Calculated properties

TiNbVIr (space group F-43m, cubic) by PBEsol → density of states within about 0.2 eV of the Fermi level 0.643 states/eV per atom, mean Fermi velocity 4.256 10⁵ m/s, shear modulus (Hill average) 96.77 GPa, Young's modulus (Hill average) 254.1 GPa, elastic constant C11 385.8 GPa, elastic constant C12 146.2 GPa
Mg3Ga (space group P-6m2), (11-20) surface, 6.4 Å film by HSE06 → density of states within about 0.2 eV of the Fermi level 0.339 states/eV per atom
Zr2Nb2C3 (space group R-3m, rhombohedral) by PBEsol → density of states within about 0.2 eV of the Fermi level 0.585 states/eV per atom, shear modulus (Hill average) 90.50 GPa, Young's modulus (Hill average) 236.5 GPa, elastic constant C11 391.1 GPa, elastic constant C12 97.69 GPa, elastic constant C13 134.1 GPa
Ir3CuAl4 (space group P4/mmm), (110) surface, 10.5 Å film by HSE06 (remark: doubtful) → density of states within about 0.2 eV of the Fermi level 0.278 states/eV per atom
Au2Ga2Sb(0001) surface (space group P63/mmc, hexagonal), 6.4-Å-thick slab by r2SCAN → density of states within about 0.2 eV of the Fermi level 0.363 states/eV per atom
Y5PtZn4(110) surface (space group P4/mmm, tetragonal), 7.5-Å-thick slab by PBEsol → density of states within about 0.2 eV of the Fermi level 0.933 states/eV per atom
LaIrAuAl5(100) surface (space group Imm2, orthorhombic), 10.3-Å-thick slab by PBEsol → density of states within about 0.2 eV of the Fermi level 0.472 states/eV per atom
Au2AgZn(11-20) surface (space group R-3m, rhombohedral), 7.2-Å-thick slab by LDA (remark: doubtful) → density of states within about 0.2 eV of the Fermi level 0.318 states/eV per atom
Ca2CuGe2 (space group C2/m), (010) surface, 8.6 Å film by PBEsol → density of states within about 0.2 eV of the Fermi level 0.459 states/eV per atom
SrAu2Ga2Sn, slab model of the (11-20) surface, ~9 Å thick, outermost Au replaced by Cu by PBEsol (remark: doubtful) → density of states within about 0.2 eV of the Fermi level 0.408 states/eV per atom
Ag7Cu3(101) surface (space group P4/mmm, tetragonal), 8.5-Å-thick slab by HISS → density of states within about 0.2 eV of the Fermi level 0.252 states/eV per atom
YNbSi (space group P4/nmm, tetragonal) by r2SCAN+SOC → density of states within about 0.2 eV of the Fermi level 0.989 states/eV per atom
Nb4NiP (space group P4/mcc), (101) surface, 3.8 Å film by PBEsol → density of states within about 0.2 eV of the Fermi level 0.982 states/eV per atom
HfAuCuIn (space group F-43m), (110) surface, 9.2 Å film by HSE06 → density of states within about 0.2 eV of the Fermi level 0.340 states/eV per atom
BaAg2(11-20) surface (space group P6/mmm, hexagonal), 7.2-Å-thick slab by r2SCAN → density of states within about 0.2 eV of the Fermi level 0.375 states/eV per atom
WRuCu2Al6 (space group Amm2, orthorhombic) by r2SCAN → density of states within about 0.2 eV of the Fermi level 0.416 states/eV per atom
Ti2Cr(101) surface (space group I4/mmm, tetragonal), 5.8-Å-thick slab by r2SCAN → density of states within about 0.2 eV of the Fermi level 1.359 states/eV per atom
AuBiTe(001) surface (space group P213, cubic), 10.3-Å-thick slab by PBEsol → density of states within about 0.2 eV of the Fermi level 0.375 states/eV per atom
WRu2Ga (space group P4/mmm, tetragonal) by WC → density of states within about 0.2 eV of the Fermi level 0.606 states/eV per atom, mean Fermi velocity 4.818 10⁵ m/s
PdTaF6 (space group C2/m, monoclinic), 2D sheet, 2L by vdW-DF3-opt2 (remark: doubtful: the average over energy may be far from the value at the Fermi level itself, and can even change the other way) → density of states within about 0.2 eV of the Fermi level 0.618 states/eV per atom
Hf2Zn2Ga(110) surface (space group Cmmm, orthorhombic), 4.0-Å-thick slab by r2SCAN+SOC → density of states within about 0.2 eV of the Fermi level 0.722 states/eV per atom
Ca4In2O(001) surface (space group I41/amd, tetragonal), 13.7-Å-thick slab by BEEF-vdW → density of states within about 0.2 eV of the Fermi level 0.750 states/eV per atom
MgNi2In(10-10) surface (space group P63/mmc, hexagonal), 7.4-Å-thick slab by r2SCAN+rVV10 (remark: doubtful) → density of states within about 0.2 eV of the Fermi level 0.663 states/eV per atom
Ta5Sn (space group Cmmm, orthorhombic) by HSE06 → density of states within about 0.2 eV of the Fermi level 0.445 states/eV per atom
HfTa2NbC4(11-20) surface (space group R3m, rhombohedral), 6.3-Å-thick slab by LDA → density of states within about 0.2 eV of the Fermi level 0.428 states/eV per atom
MnAu4Ag(101) surface (space group P4/mmm, tetragonal), 9.4-Å-thick slab by r2SCAN (remark: not the ground state; doubtful) → density of states within about 0.2 eV of the Fermi level 0.351 states/eV per atom, spin polarisation near the Fermi level -0.73 %
aluminum (Al) (space group P4132, cubic), (001) face, 10.4-Å-thick slab by r2SCAN+D4 → density of states within about 0.2 eV of the Fermi level 0.406 states/eV per atom
BaLa2Pt(11-20) surface (space group R-3m, rhombohedral), 8.4-Å-thick slab by r2SCAN+SOC → density of states within about 0.2 eV of the Fermi level 1.666 states/eV per atom
CaAuCuGe2 (space group I-4m2, tetragonal) by HSE06 → density of states within about 0.2 eV of the Fermi level 0.257 states/eV per atom
Pt6Cu5Sb, slab model of the (001) surface, thickness ≈ 12 Å, indices referred to the ordered cell, Ag substituted for the outermost Cu by PBEsol → density of states within about 0.2 eV of the Fermi level 0.458 states/eV per atom
AuInBi(11-20) surface (space group P63mc, hexagonal), 9.0-Å-thick slab by LDA → density of states within about 0.2 eV of the Fermi level 0.339 states/eV per atom
La2AlSi(010) surface (space group P21/m, monoclinic), 12.2-Å-thick slab by r2SCAN → density of states within about 0.2 eV of the Fermi level 0.607 states/eV per atom